With r2SCAN meta-GGA, we obtain for RuNiTi2 [P4/mmm] an elastic stiffness constant C11 of 330 GPa, an elastic stiffness constant C12 of 133 GPa, an elastic stiffness constant C13 of 137 GPa, an elastic stiffness constant C33 of 283 GPa, an elastic stiffness constant C44 of 77.8 GPa and an elastic stiffness constant C66 of 78.4 GPa.
With r2SCAN meta-GGA, we obtain for Ta3Cu2S6 [Cmc2_1] an elastic stiffness constant C44 of 37.2 GPa, an elastic stiffness constant C55 of 37.3 GPa and an elastic stiffness constant C66 of 76.4 GPa.
With r²SCAN+rVV10, we obtain for K2PdBi2 [Cmcm] an elastic stiffness constant C44 of 12.9 GPa, an elastic stiffness constant C55 of 9.6 GPa and an elastic stiffness constant C66 of 12.7 GPa.
With r²SCAN+rVV10, we obtain for C5H11N2O5P [P-1] an elastic stiffness constant C44 of 8.8 GPa, an elastic stiffness constant C55 of 6.5 GPa, an elastic stiffness constant C66 of 10.4 GPa, an elastic stiffness constant C14 of 0.6 GPa, an elastic stiffness constant C15 of -0.7 GPa and an elastic stiffness constant C16 of -3.8 GPa.
Calculations on NbNiCa2O6 [P2_1/m] with r²SCAN+U yield an elastic stiffness constant C44 of 94.7 GPa, an elastic stiffness constant C55 of 28.5 GPa, an elastic stiffness constant C66 of 83.3 GPa, an elastic stiffness constant C15 of 1.0 GPa, an elastic stiffness constant C25 of -8.9 GPa and an elastic stiffness constant C35 of 16.4 GPa.
Calculations on V6ZrP4 [P-6m2] with r2SCAN meta-GGA yield an elastic stiffness constant C11 of 288 GPa, an elastic stiffness constant C12 of 158 GPa, an elastic stiffness constant C13 of 105 GPa, an elastic stiffness constant C33 of 312 GPa and an elastic stiffness constant C44 of 115 GPa.
With r2SCAN meta-GGA, we obtain for Cu2K3HP4O14 [P-1] an elastic stiffness constant C45 of -5.0 GPa, an elastic stiffness constant C46 of 1.3 GPa and an elastic stiffness constant C56 of -6.8 GPa.
With r2SCAN meta-GGA, we obtain for ZnAgY [C2/m] an elastic stiffness constant C46 of 6.9 GPa.
With r²SCAN+U, we obtain for CaFeGe2O6 [C2/c] an elastic stiffness constant C46 of 4.0 GPa.
Calculations on MnO4 [P2/m] with r2SCAN meta-GGA yield an elastic stiffness constant C44 of 33.9 GPa, an elastic stiffness constant C55 of 37.6 GPa, an elastic stiffness constant C66 of 25.2 GPa, an elastic stiffness constant C15 of -15.9 GPa, an elastic stiffness constant C25 of 0.2 GPa and an elastic stiffness constant C35 of 12.4 GPa.
Calculations on Mo2S3 [P21/m] with r2SCAN meta-GGA yield an elastic stiffness constant C11 of 176 GPa, an elastic stiffness constant C12 of 51.1 GPa, an elastic stiffness constant C13 of 67.9 GPa, an elastic stiffness constant C22 of 223 GPa, an elastic stiffness constant C23 of 70.5 GPa and an elastic stiffness constant C33 of 181 GPa.
With r2SCAN meta-GGA, we obtain for SmMnB4 [Pbam] an elastic stiffness constant C44 of 176 GPa, an elastic stiffness constant C55 of 177 GPa and an elastic stiffness constant C66 of 203 GPa.
Calculations on WMo3Se8 [P-6m2] with r²SCAN+rVV10 yield an elastic stiffness constant C11 of 190 GPa, an elastic stiffness constant C12 of 45.2 GPa, an elastic stiffness constant C13 of 11.3 GPa, an elastic stiffness constant C33 of 47.9 GPa and an elastic stiffness constant C44 of 15.7 GPa.
With r2SCAN meta-GGA, we obtain for Mg2RhZn [Cmcm] an elastic stiffness constant C44 of 52.5 GPa, an elastic stiffness constant C55 of 23.1 GPa and an elastic stiffness constant C66 of 33.5 GPa.
With r2SCAN meta-GGA, we obtain for AlCa2SbO6 [P2_1/c] an elastic stiffness constant C11 of 318 GPa, an elastic stiffness constant C12 of 109 GPa, an elastic stiffness constant C13 of 124 GPa, an elastic stiffness constant C22 of 314 GPa, an elastic stiffness constant C23 of 118 GPa and an elastic stiffness constant C33 of 309 GPa.
Calculations on In2LaCa [I4/mmm] with r2SCAN meta-GGA yield an elastic stiffness constant C11 of 82.5 GPa, an elastic stiffness constant C12 of 16.0 GPa, an elastic stiffness constant C13 of 37.7 GPa, an elastic stiffness constant C33 of 73.2 GPa, an elastic stiffness constant C44 of 29.1 GPa and an elastic stiffness constant C66 of 28.0 GPa.